trigonal ordered SnS1.5Se0.5 (P3m1), bismuth dopant on a selenium site (site 2 of 2), with 25% bismuth by r2SCAN+rVV10 → computed ε(lowest unoccupied) − ε(highest occupied) 0.000 eV
triclinic InGaBAs3 (P1), cadmium dopant on a gallium site (site 2 of 2), substitution level 1/4 by GGA-PBEsol → computed ε(lowest unoccupied) − ε(highest occupied) 0.000 eV
stannite copper cadmium tin selenide (I-42m), cobalt dopant on a copper site, substitution level 1/8 by GGA-PBEsol (remark: doubtful: the moment doesn't fit the electron count, so bands are partly filled on this k-mesh) → computed ε(lowest unoccupied) − ε(highest occupied) 0.000 eV
rhombohedral ordered In0.5Al0.5O (R-3m), neutral indium vacancy, supercell size: 28 atoms by HSE → computed ε(lowest unoccupied) − ε(highest occupied) 0.000 eV